HfPd₃Te₇Se (P3m1, trigonal), Pb substitutional on Pd (site 3 of 3), 1 in 9 by HSE06 → density of states N(E) averaged over approximately EF ± 0.4 eV 0.293 states/eV per atom
rhombohedral trinickel diselenide by rVV10 (remark: doubtful: it includes the strain energy of another functional's geometry) → heat of formation -0.2 eV atom⁻¹ [observed: formation enthalpy = -179.5 kJ/mol, or -0.3721 eV/atom (298.15 K, direct reaction calorimetry)]